MACE-MPA-0 (machine-learned potential) run on ScCu2InS4 in I-4, ε_biax = +1.5% in the (100) plane, all other strains zero finished: strain energy Es = 3.990 meV per atom, mean in-plane normal stress in the tension-positive convention = 1.905 GPa
SevenNet-0 (machine-learned potential) run on Mg3ZnO4 in R-3m, -0.5% strain applied along the [0001] axis finished: strain energy Es = 0.175 meV per atom, uniaxial stress (tension positive) = -1.173 GPa
r²SCAN run on AgBiI4 in Imma, +3% shear strain between [100] and [001] finished: strain energy Es = 0.703 meV per atom, shearing stress = 0.187 GPa
GGA-PBE run on 27R-SiC, +1.5% strain applied along the [1-100] axis finished: strain energy Es = 3.309 meV per atom, uniaxial stress (tension positive) = 6.781 GPa
PBE+D3(BJ) run on ZrSnS2Se2 in P2/m, (100)-plane biaxial strain: +3% finished: strain energy Es = 13.48 meV per atom, mean in-plane normal stress in the tension-positive convention = 3.112 GPa
PET-OMAD-S (machine-learned potential) run on Cs2Sn4Cl5Br5 in Cm, +2.4% strain applied along the [100] axis finished: strain energy Es = 1.471 meV per atom, uniaxial stress (tension positive) = 0.496 GPa
MACE-MPA-0+D3(BJ) (machine-learned potential) run on TlInS3 in R3m, (0001)-plane biaxial strain: +1% finished: strain energy Es = 1.607 meV per atom, mean in-plane normal stress in the tension-positive convention = 1.141 GPa
GGA-PBE run on InGaO3 in Cm, ε_biax = +3% in the (100) plane, all other strains zero finished: strain energy Es = 21.17 meV per atom, mean in-plane normal stress in the tension-positive convention = 8.663 GPa